DFT results

Formula & System & Theory & Remark & +2/+1 transition energy above the valence-band top of single-layer MoS2 [eV] \\
\hline
V_S near the interface of amorphous SiO2 deposited on monolayer MoS2 & monolayer MoS2 side of interface 2, 1.5 Å in, site with 3 Mo neighbours & HISS & one site in one model; one charge is only metastable; the defect moves or rebonds away from this site; includes a wider rearrangement of the stack; not converged with the cell's size; the same calculation in HSE06 missed its lab check & -0.51 \\